Computed values

rVV10 predicts that monoclinic Hf3Zr2Se10 in C2/m has a compression modulus of 36 GPa.